compound & case & method & remark & intrinsic activation energy of the surface step, from the adsorbed reactant [eV] \\
\hline
reaction Ru(Me-amd)2(CO)2* → Ru(Me-amd)2(CO)* + CO* on Ru(0001) precovered with 10.1 H per nm² & 1.59 nm² cell, Me-amd: N,N'-dimethylacetamidinate & optB88-vdW//rev-vdW-DF2 & the same calculation in rev-vdW-DF2 missed its lab check on clean surfaces' barriers; the search may have missed a lower arrangement of the layer & 0.20 \\